{"compound": "second transition state in the aqueous cleavage of the Si-O bond of Si(OSiH3)F2-OSiH3 (a cluster model of SiO2) by water (helped by acetic acid)", "system": "3 further explicit waters, etchant at 1 mol/L, associative path; at this point: 2 H transfers", "method": "ωB97M-V/SMD//B3LYP-D4", "Si(central)–O(leaving) Wiberg index": 0.64, "intrinsic atomic orbital (IAO) charge on the Si center [e]": 1.96, "net atomic charge of the leaving O from IAO population analysis [e]": -1.00}
{"compound": "second transition state in the aqueous cleavage of the Si-O bond of Si(OH)-O at a corner of the cage Si4O6, whose other corners bear H (a cluster model of SiO2) by acid hydrolysis with H3O⁺", "system": "3 further explicit waters, etchant at 1 mol/L, associative path; at this point: Si-O breaks and 2 H transfers", "method": "ωB97M-V/SMD//B3LYP-D4", "Si(central)–O(leaving) Wiberg index": 0.40, "intrinsic atomic orbital (IAO) charge on the Si center [e]": 1.89, "net atomic charge of the leaving O from IAO population analysis [e]": -0.90}
{"compound": "second transition state in the aqueous cleavage of the Si-O bond of SiF3-OAs(OH)2 (a cluster model of arsenic-doped oxide) by F⁻", "system": "3 further explicit waters, etchant at 1 mol/L, associative path; at this point: Si-O forms", "method": "ωB97M-V/SMD//B3LYP-D4", "Si(central)–O(leaving) Wiberg index": 0.65, "intrinsic atomic orbital (IAO) charge on the Si center [e]": 2.01, "net atomic charge of the leaving O from IAO population analysis [e]": -0.94, "WBI of the forming Si–O bond": 0.07}
{"compound": "TS2 structure on the Si–O cleavage pathway of Si(OSiH₃)F₂-OSiH₃ (a molecular model of SiO₂) reacting with HF in water", "system": "1 further explicit water, etchant at 1 mol/L, associative path; at this point: H transfer", "method": "ωB97M-V/SMD//B3LYP-D4", "Si(central)–O(leaving) Wiberg index": 0.47, "intrinsic atomic orbital (IAO) charge on the Si center [e]": 2.03, "net atomic charge of the leaving O from IAO population analysis [e]": -0.84}